Computed values

When a Cl atom (in Cl3Hf; bonded to Hf) of reacted HfCl4 (split into Cl3Hf (on O and Y) and Cl (on Y)) on bare bixbyite Y2O3(111) (coverage 0.52 per nm²) is calculated with PBEsol ΔSCF on r²SCAN+rVV10 geometries (remark: its lab check passed, but had no case like this; other products may be lower), the Cl 2p3/2 core ionization energy (relative to the vacuum level of the surface with no adsorbate, calibrated using one experimental peak) is 202.65 eV.